BiSbTe3 (P2/m), interstitial W, an ordered alloy by HSE06 (remark: a lower state may be missing; a further charge may be stable; this method missed its lab check) → highest thermodynamically stable charge state 3 e, lowest stable charge state q 0.00 e